Calculations on the band of the Mo-O stretch of O bonded to Mo (one mode per cell) at the reacting site after the step O-MoOCl3* + H2S → O-MoOCl2(SH)* + HCl (earlier: MoOCl4 binds at O-H and loses Cl as HCl) on OH-terminated α-cristobalite SiO<sub>2</sub>(101) with 4.9 single Si-OH groups per nm² (A<sub>cell</sub> = 1.6 nm²) with r2SCAN+rVV10 (remark: such values missed their lab check in r2SCAN+rVV10; the product may have lower forms) yield a harmonic frequency of 1044 cm⁻¹ and a harmonic band position after H → D exchange of 1044 cm⁻¹.